Calculated properties

GGA-PBEsol predicts that copper replacing nickel in IrNi₂ (I4/mmm) (sublattice concentration 1/18) has a substitution energy E_sub of 0.2 eV.